Ti6TlB11 (R-3m, no. 166) by r2SCAN meta-GGA → computed band gap 0.0 eV